Calculated properties

Formula  Symmetry  System  Theory  Remark  Result
Ba2NbPbO6  #38  -  DFT-PBE  -  formation energy -2.36 eV/atom
ZrSiC2  #160  -  SevenNet-l3i5 (machine-learned potential)  doubtful: the cell is unstable against strain in DFT  elastic constant C44 27.18 GPa; Poisson's ratio (Hill average) 0.348; longitudinal speed of sound in a polycrystal 7.149 km/s; transverse speed of sound in a polycrystal 3.449 km/s; elastic Debye temperature 479.9 K
WMoS2Se2  #187  +0.5% (0001) biaxial strain  PBE+D3(BJ)  doubtful  static dielectric constant 13.5
MoOS  #216  applied [001]–[110] shear of +1.8%  DFT-PBE  -  largest spin moment on one atom 1.767 μB; energy relative to the unstrained cell 0.161 meV/atom; shear stress 0.220 GPa